Computed values

Formula  Space group  Functional  E_form [eV per atom]
Fr3K(SeO3)2  P-3m1  r2SCAN  -1.56
Hg7SnP4Br6  P213  r2SCAN+rVV10  -0.42
AlNi₆Zr  P4/mmm  r2SCAN  -0.42
PtSnY₂  P2₁/m  r2SCAN  -1.12
CHf₂S MAX phase  P6₃/mmc  r2SCAN  -1.49
BaCl₅Pu  C2/c  r2SCAN+U  -2.58
Cl₆InLiNp  P3̄1c  r2SCAN+U  -1.85
Ga₅PdSc₆  Cmmm  r2SCAN  -0.68
BiCu₂Te₂  P6₃/mmc  r2SCAN+rVV10  -0.06
CIrMgRh₂  P4/mmm  r2SCAN  -0.20
Sc3Rh4Ge  P4/mmm  r2SCAN  -0.96
GePtU  Imm2  r2SCAN  -0.87
CTeY₃  Cmcm  r2SCAN  -0.91
Mg6MnN5  P63/mcm  r2SCAN  -0.79
AlCl₃H₂  Cmcm  r2SCAN+rVV10  -1.19
CaLaMg  P4/nmm  r2SCAN  -0.06